Simulation summary

tetragonal MgF<sub>2</sub>, C<sub>Mg</sub> defect | HSE06 hybrid DFT | shortest C–F bond length, q = -1 1.21 angstrom | C off-site displacement, q = -1 1.65 angstrom | shortest C–F bond length, q = -2 1.30 angstrom | C off-site displacement, q = -2 1.78 angstrom